the reaction Rh(acac)(cod)* → Rh(acac)* + cod* on Rh(111) precovered with 23.5 B per nm², 1.57 nm² cell, acac: acetylacetonate, cod: 1,5-cyclooctadiene by harmonic transition-state theory on rev-vdW-DF2 (remark: this method missed its lab check on clean surfaces' barriers; the surface itself rearranges; an adsorbed state may be short-lived; the layer has a lower arrangement that the search missed; the barrier may be far too high, as the path may not begin at the reactant's lowest pose; the layer rearranges into a higher form than its reference, and a lower one may exist; the search may have missed a lower arrangement of the layer; the path may rise further; only an estimate, as no saddle converged; may be too fast, as any rise to the separated fragments isn't counted) → lg(k_fwd/s⁻¹) at 200 °C 5.9, lg(k_fwd/s⁻¹) at 300 °C 7.2, lg(k_fwd/s⁻¹) at 400 °C 8.1
reaction Mo(CH2CHCH2)Cp(CO)2* → Mo(cyclo[CCHCHCHCH])(CH2CHCH2)(CO)2* + H* on Mo(321) precovered with 1.8 (Cp) per nm², surface cell area 1.67 nm² by harmonic transition-state theory on RPBE//rev-vdW-DF2 (remark: an adsorbate's ring lies on the surface, and has nearly left its metal; it may split as it lands; may be too fast, as any rise to the separated fragments isn't counted) → lg(k_fwd/s⁻¹) at 200 °C 3.4, lg(k_fwd/s⁻¹) at 300 °C 5.2, lg(k_fwd/s⁻¹) at 400 °C 6.4
reaction Ru(CH2CHCHCH2)(PhEt)* → Ru(CH2CHCHCH)(PhEt)* + H* on Ru(10-15) precovered with 1.2 PhEt per nm², 1.69 nm² cell, PhEt: ethylbenzene by harmonic transition-state theory on r²SCAN+rVV10//rev-vdW-DF2 (remark: the same calculation in rev-vdW-DF2 missed its lab check on clean surfaces' barriers; an adsorbate's ring lies on the surface, and has nearly left its metal; may be too fast, as any rise to the separated fragments isn't counted) → lg(k_fwd/s⁻¹) at 200 °C 9.4, lg(k_fwd/s⁻¹) at 300 °C 10.0, lg(k_fwd/s⁻¹) at 400 °C 10.4
H loss from cyclo[CCCH2CH2CCHCH2CH]* to the surface, giving cyclo[CCCH2CH2CCCH2CH]* + H*, on Ir(100) by harmonic transition-state theory on RPBE//rev-vdW-DF2 → lg(k_fwd/s⁻¹) at 200 °C 11.7, lg(k_fwd/s⁻¹) at 300 °C 11.9, lg(k_fwd/s⁻¹) at 400 °C 12.1, log10 of the site-normalized backward rate constant in s⁻¹ at unit coverages, 300 °C 6.5